We ran CCSD(T)//ωB97X-D3(BJ) on the gas-phase dissociative electron attachment e⁻ + SnMe2(NH2)2 → SnMe(NH2)2⁻ + CH3 (remark: not checked against measurements) and found that its 0 K thermochemical limit for the reaction is 1.00 eV.
We ran HSE06 hybrid DFT on F on O's site in amorphous In-Ga-Zn oxide (In:Ga:Zn = 2:1:3) (Fermi level at the conduction band minimum, against ½F2 and ½O2) (remark: a learned potential made the glass; not checked against measurements) and found that its σ of the defect formation energy E^f over all sampled sites for q = +1 is 0.48 eV.
We ran ωB97M-V//ωB97X-D3(BJ) on gaseous ScCl3(CO) (name: carbonyltrichloroscandium) and found that its contribution of chlorine 3p atomic orbitals to the molecular orbital that loses an electron on vertical ionization is 100 % and its root-mean-square radius of the orbital emptied on vertical ionisation is 2.5 Å.
We ran RPBE on rescaled rev-vdW-DF2 geometries on Ag_Ti in γ-TiAl(110) (Al termination, site depth 1.3 Å) (Miller indices refer to the four-atom cell) (remark: the same calculation in rev-vdW-DF2 missed its lab check on pure metals) and found that its substitution energy E_sub (Ag on the Ti site, elemental solid reference states) is 0.61 eV and its E_seg (vs. equivalent site 4.2 Å deep, negative when this site is preferred) is -0.22 eV.